Calculations on a 2D sheet of Mo$_{4}$Te$_{3}$SSe$_{4}$ with PBEsol yield a harmonic mean of the directional hole effective masses of 0.729 mₑ and a ΔE$_{mix}$ vs. isostructural 2D MoSSe and 2D MoTeSe of 4.933 meV/atom.